DFT results

Compound & Case & Method & Remark & Charge state stable throughout the band gap of Al$_{0.25}$Ga$_{0.75}$N [e] \\
\hline
N dangling bond (backed by three Ga) with O in place of the N near the interface of SiO2 on the polar faces of Al0.25Ga0.75N & at a depth of 1.1 Å in Al$_{0.25}$Ga$_{0.75}$N, measured from interface 2 between its N face (000$\bar{1}$) and SiO$_{2}$ & HSE06 & one site in one model; shallow levels aren't counted & 0.00 \\